Simulation summary

With r2SCAN, we obtain for Cl in place of Mo at the MoSi2(110) (tetragonal) / TiN(111) (Ti-terminated) coincidence interface (A = 0.71 nm² per solute, coincidence lattice of 4:9 surface meshes, azimuthal rotation 0.1°, TiN strained by 0.9% and 0.6%) (remark: not checked against measurements; an idealized interface, with no sites tried inside the TiN; the conductor would break within itself first) a free-surface segregation energy from a substitutional site in bulk MoSi2 (negative if bound) (solute on the MoSi2 fracture surface) of -6.87 eV.